Q: What does PBEsol give for Ni<sub>Cu</sub> in tetragonal TlCu<sub>2</sub>Te<sub>2</sub> [I4/mmm] (x_Ni = 10%)?
A: The density of electronic states g(E) within roughly 0.4 eV on either side of the Fermi level is 0.366 states/eV per atom.

Q: What does SevenNet-0 (machine-learned potential) give for cubic Ta<sub>3</sub>Sb [Pm-3n]?
A: The K<sub>0</sub> is 219 GPa.

As measured, La3AgGeS7 (P63) has a band gap of 2.5 eV (hexagonal).
Q: What does HSE06@PBE give for La3AgGeS7 [P63]?
A: The computed largest gap near E<sub>F</sub> is 3.385 eV and the computed gap between the highest occupied and lowest unoccupied levels is 3.385 eV.

Q: What does r2SCAN give for monoclinic Ga<sub>3</sub>Al<sub>3</sub>In<sub>2</sub>N<sub>2</sub>As<sub>6</sub> [C2] (remark: doubtful: it includes the strain energy of another functional's geometry)?
A: The enthalpy of mixing ΔH<sub>mix</sub> from the Pmm2 end members InGa<sub>3</sub>NAs<sub>3</sub> and InAl<sub>3</sub>NAs<sub>3</sub> is 1.885 meV per atom.

Q: What does PBEsol+D3(BJ) give for monoclinic In<sub>2</sub>SiGeO<sub>7</sub> [Cm]?
A: The computed energy band gap is 2.67 eV.

Task: estimate the LDA result for tetragonal TiHfCaBaO<sub>6</sub> [I-4].
Answer: V/N 12.4 Å³/atom

Q: What does PBEsol give for the (100) surface plane of orthorhombic TiGeO<sub>4</sub> [Cmmm] (t<sub>film</sub> = 9.6 Å)?
A: The CBM depth below vacuum is 6.36 eV.

When bulk ZrO2 (tetragonal, P42/nmc) is measured, the band gap is 5.8 eV.
Task: estimate the HSE03 result for the (100) surface of ZrO2 [P42/nmc] (10.9 Å film) (remark: doubtful: the cells may differ in a second way, such as a distortion that only some of them made, so their differences needn't come from the stated change).
Answer: computed energy band gap 4.86 eV

When Cu2SrO2 (I41/amd) is measured, the band gap is 3.3 eV (298 K).
Q: What does PBE give for tetragonal Cu<sub>2</sub>SrO<sub>2</sub> [I4<sub>1</sub>/amd]?
A: The computed energy band gap is 1.78 eV.

Task: estimate the PBE+D3(BJ) result for trigonal Cd<sub>2</sub>AsI [P3m1].
Answer: K<sub>0</sub> 27 GPa

Task: estimate the PBEsol result for the (001) surface plane of β-tin Si [I4<sub>1</sub>/amd] (t<sub>film</sub> = 4.0 Å).
Answer: density of electronic states g(E) within roughly 0.4 eV on either side of the Fermi level 0.440 states/eV per atom

Q: What does PW91 give for the (110) surface plane of tetragonal ordered Ti<sub>0.5</sub>Zr<sub>0.5</sub>C [P4/mmm] (t<sub>film</sub> = 15.9 Å)?
A: The density of electronic states g(E) within roughly 0.2 eV on either side of the Fermi level is 0.164 states/eV per atom.

Task: estimate the SCAN result for orthorhombic Ti<sub>8</sub>C<sub>2</sub>SeS [C222].
Answer: V/N 15.8 Å³/atom

Q: What does LDA give for rhombohedral HfGeSi<sub>4</sub>N<sub>8</sub> [R3m]?
A: The mean electronic dielectric constant ε<sub>∞</sub> is 6.428 and the n<sub>∞</sub> (orientational average) is 2.535.

Q: What does PBE+D3(BJ) give for monoclinic Mo<sub>2</sub>WS<sub>2</sub>Se<sub>4</sub> [Cm]?
A: The directionally averaged hole effective mass (harmonic mean) is 0.829 m₀.

Task: estimate the LDA result for cubic AlMoTi<sub>2</sub> [Fm-3m] (remark: doubtful: the average over energy may be far from the value at the Fermi level itself, and can even change the other way).
Answer: density of electronic states g(E) within roughly 0.4 eV on either side of the Fermi level 0.669 states/eV per atom